Calculated properties

Compound, Space group, Case, Functional, Remark, Result
Al12Mo3Ti, "Cm, no. 8", "Nb-for-Mo substitution (site 1 of 3), on 1 of 6 sublattice sites", r2SCAN, -, lattice constant a 16.51 Å; lattice constant b 3.634 Å; lattice constant c 8.378 Å; mean distance from the doped site to its 11 nearest neighbours 2.806 Å; change in volume per atom 0.704 %
C2Hf3S2Zr, "P3m1, no. 156", "Nb-for-Zr substitution, on 1 of 4 sublattice sites", v2-sregTM, -, density of states within about 0.4 eV of the Fermi level 0.254 states/eV per atom
CaMnNiP2, "I-4m2, no. 119", "neutral Mn vacancy defect, supercell of 25 atoms", LDA, -, density of states within about 0.4 eV of the Fermi level 0.575 states/eV per atom
K2VCl3F, Immm, -, PBEsol, not the ground state, bulk modulus 33 GPa
MoN3Ta2, "P-6m2, no. 187", -, HISS, -, density of states within about 0.4 eV of the Fermi level 0.254 states/eV per atom
AuSb3Sn4, "Pmn2_1, no. 31", "In-for-Sn substitution (site 1 of 3), on 1 of 16 sublattice sites", HSEsol, -, density of states within about 0.4 eV of the Fermi level 0.183 states/eV per atom
AgAlLa4Zn2, "R-3m, no. 166", "Si-for-Al substitution, on 1 of 4 sublattice sites", r2SCAN, -, density of states within about 0.4 eV of the Fermi level 0.900 states/eV per atom
GeNi8, "I4/mmm, no. 139", "neutral Ni vacancy defect (next to 1 Ge and 11 Ni), supercell of 27 atoms", BEEF-vdW, "doubtful: the average over energy may be far from the value at the Fermi level itself, and can even change the other way", spin polarisation near the Fermi level -35.41 %
Pt5S2Se3Te5, P3m1, -, r2SCAN+D3(BJ), -, lattice constant a 3.873 Å; lattice constant c 25.15 Å
AlIn3P2Sb2, "Fmm2, no. 42", "neutral Al interstitial, supercell size: 32 atoms, reference: pure elements", MS1, doubtful: it includes the strain energy of another functional's geometry, defect formation energy 2.10 eV
Au2InSb, "P-6m2, no. 187", "(11-20) facet, 6.5 Å slab", LDA, doubtful, density of states within about 0.2 eV of the Fermi level 0.593 states/eV per atom
Ge4Pd5Pt4, "I4/m, no. 87", "(101) facet, 7.4 Å slab", PBEsol, -, surface energy 1.34 J/m²
BaCu2GeSe4, "P3_121, no. 152", "Pb-for-Cu substitution, on 1 of 6 sublattice sites", PBEsol, -, substitution energy 0.67 eV
AlCl4Cu, "I-4, no. 82", "Zn-for-Cu substitution, doped with 12.5% zinc", r2SCAN+D3(BJ), doubtful: it relaxed to a cell whose proportions differ from the given one's by over 8%, net spin moment of the cell 1 μB; largest spin moment on one atom 0.425 μB
millerite (NiS), R3m, "(11-20) surface, 14.1 Å film", r2SCAN, -, work function 5.44 eV
Al5W, "P6_322, no. 182", "vanadium-for-Al substitution (site 1 of 3), on 1 of 40 sublattice sites", r2SCAN, -, density of states within about 0.4 eV of the Fermi level 0.243 states/eV per atom
AgAu12In3, "Amm2, no. 38", "neutral Ag on the In site (site 1 of 2), supercell of 32 atoms", r2SCAN+SOC, -, density of states within about 0.4 eV of the Fermi level 0.301 states/eV per atom
Co4FePt, "P6/mmm, no. 191", "(10-10) facet, 10.4 Å slab", r2SCAN, -, surface energy 2.31 J/m²
S2SeTeW2, "Cm, no. 8", -, PET-OMat-S+D3(BJ) (machine-learned potential), -, lowest optical phonon at the zone centre (negative if imaginary) 22.60 cm⁻¹
MnNi5Pt6, "P2/m, no. 10", -, PBEsol+SOC, -, net moment 0.48 μB per atom
MnFe3Ni4, P2/m, "neutral Ni vacancy (next to 4 Fe, 4 Mn and 4 Ni), 32-atom cell", PBEsol, -, density of states within about 0.4 eV of the Fermi level 1.094 states/eV per atom; spin polarisation near the Fermi level 0.40 %; net spin moment of the cell 47.72 μB; largest spin moment on one atom 2.558 μB
CsRbMgFeH6, P3m1, -, PET-OMat-S (machine-learned potential), -, volume 16.3 Å³ per atom
NbV2, "Fd-3m, no. 227", "neutral Nb on the vanadium site, supercell of 24 atoms", r2SCAN, -, mean outward shift of the defect site's first shell of neighbours 0.059 Å; largest shift of a host atom 0.059 Å
CeFe2P2, "I4/mmm, no. 139", "(100) facet, 3.8 Å slab", r2SCAN, doubtful, density of states within about 0.2 eV of the Fermi level 0.574 states/eV per atom